Calculated properties

Within LC-ωPBE-D3(BJ)/SMD//B3LYP-D4 with no outer waters, [Co(H2O)6]²⁺ + CH4N2O ⇌ [Co(CH4N2O)(H2O)5]²⁺ + H2O in water (ligand, in any protonation state: urea) (remark: the same calculation in ωB97M-V/SMD missed its lab check; the method's mean absolute error on like measurements is 8.8 log units) is found to have a log K for binding at 25 °C of 0.7. Within hybrid DFT (HSE06), a vacant aluminum site in θ-alumina (charge +2, spin 3/2, on the Al site with 4 O at a mean 1.77 Å, about C1 symmetry, nucleus: O with 3 Al at 1.79 to 1.93 Å, 4.73 Å from the atom with the most spin) (remark: a lower, rearranged state exists; the state is in doubt; the ground state is unsure) is found to have a net p-electron spin within the atom's projector augmented-wave sphere of 0.387 electrons. SiCl2F2 adsorbed on the (131) surface of C54-phase TiSi2 with mixed Si/Ti termination (lattice parameters a < b < c) was studied in rev-vdW-DF2 (remark: this method missed its lab check), where its ΔE_ads (negative for stable adsorption) equals -0.67 eV and its ΔE_form (ref. HF(g), SiH4(g), HCl(g), H2(g)) equals -4.81 eV. Within DFT (PBEsol), LuOs3B2 (P6/mmm) (r2SCAN lattice parameters and atomic positions) is found to have a ρ₀λ product along a (constant mean free path approximation) of 14.5 ×10⁻¹⁶ Ω m², a ρλ along the c axis at constant λ of 9.53 ×10⁻¹⁶ Ω m² and a ρ0λ from the directionally averaged conductivity in the constant-mean-free-path approximation of 12.4 ×10⁻¹⁶ Ω m². gaseous WFCl5 (name: pentachlorofluorotungsten) was studied in binary-encounter-Bethe (BEB) theory on Hartree-Fock orbitals with an ωB97M-V threshold (remark: not checked against measurements; Hartree-Fock's electronic state may differ from DFT's), where its total electron-impact ionization cross section at 12 eV equals 0.0655 Å², its total electron-impact ionization cross section at 15 eV equals 1.34 Å², its total electron-impact ionization cross section at 20 eV equals 5.47 Å², its total electron-impact ionization cross section at 30 eV equals 11.8 Å², its total electron-impact ionization cross section at 50 eV equals 17.2 Å² and its total electron-impact ionization cross section at 70 eV equals 18.5 Å². Within optB88-vdW//rev-vdW-DF2, splitting of Co(PF3)2* into Co(PF3)* + PF3* on the mixed cobalt/silicon-terminated CoSi(100) surface (remark: this method puts whole depositions too far uphill; a bond is so stretched that an adsorbate may be little more than its pieces) is found to have a ΔE of reaction with adsorbates at infinite separation of -0.04 eV. Within r²SCAN+rVV10 on r²SCAN geometries, Sr interstitial in a-Si3N4 (q = 0, average of the lowest-energy sites of the cells) (remark: not checked against measurements; a learned potential made the glass; the guest binds to a flaw of the glass in some cells) is found to have a dissolution energy relative to bulk Sr of -2.08 eV and a formation energy with μ_Sr set to the energy of an isolated Sr atom of -4.06 eV. An O atom (neighbours Ga at 1.87 Å (which has 4 O), Zn at 2.02 Å (4 O), Zn at 2.08 Å (4 O), Zn at 2.31 Å (4 O); 2.75 Å from the defect) at an O vacancy holding one H (charge +1; as H on metal; the missing O was bonded to 2 Ga and 1 Zn; nearest metals Zn at 1.9 Å, Ga at 1.9 Å, Ga at 1.9 Å, Ga at 3.2 Å and Ga at 3.4 Å) in a-InGaZnO (In:Ga:Zn = 1:1:4) was studied in r²SCAN ΔSCF (remark: not checked against measurements; a learned potential made the glass; without the cell's charged background, about 0.2 eV higher per unit of positive charge), where its O 1s XPS binding energy shift vs. the mean over O atoms in the defect-free film equals 0.26 eV.